c-CCH(O)CH2CH2CCHCH2CH2/Rh(211) | rev-vdW-DF2 | shortest O–Rh bond length between adsorbate and surface 2.04 Å | shortest C–Rh bond length between adsorbate and surface 2.06 Å | shortest H–Rh bond length between adsorbate and surface 1.83 Å | d(O–C) in the adsorbate 1.44 Å | longest C–C bond in the adsorbed species 1.55 Å | d(C–H) in the adsorbate 1.15 Å